SiO₂/Si(001) interface (model 3), Si dangling bond (backed by three Si, a centre of the Pb family) near the interface, 0.9 angstroms inside the silicon from interface 1 by HISS (remark: one site in one model; the same calculation in HSE06 failed its lab check) => thermodynamic charge-state transition energy (+1/0) from the top of the silicon valence band 0.08 eV, thermodynamic charge-state transition energy (0/-1) from the top of the silicon valence band 1.19 eV